First-principles data

Crystal, Symmetry, Functional, Density [g/cm3], Formation energy ΔEcp relative to the most competing phases [meV per atom], Cohesive energy [eV/atom], DOS at the Fermi level [per eV per atom]
Al2RhFe, "P4/mmm, #123", DFT (r2SCAN), 6.83, 35, 4.99, 0.17